{"formula": "Zn2PtZr", "sg": "F-43m", "xc": "DFT (r2SCAN)", "remark": "metallic, and in good metals electrons carry most of the heat", "bulk over shear modulus": 5.54, "longitudinal sound speed [km/s]": 4.17, "transverse sound speed [km/s]": 1.59, "mean sound speed [km/s]": 1.80, "Debye temperature [K]": 212, "minimum lattice thermal conductivity [W/(m K)]": 0.64}
{"formula": "LaBa2F8", "sg": "Immm", "xc": "DFT (r2SCAN)", "magnetisation [T]": 0.069, "spin polarisation at Fermi level [%]": -100}
{"formula": "FeTa2", "sg": "P-3m1", "xc": "DFT (r2SCAN)", "field gradient Vzz (Fe) [×10²¹ V/m²]": 0.65, "field gradient's asymmetry (Fe)": 0.01}
{"formula": "Al2Ga2Sr", "sg": "I4/mmm", "xc": "DFT (r2SCAN)", "shear modulus [GPa]": 39.8, "Young's modulus [GPa]": 98.2, "Poisson ratio": 0.23, "density [g/cm³]": 4.46, "hydrostatic bulk modulus [GPa]": 61.1, "universal anisotropy index": 0.01}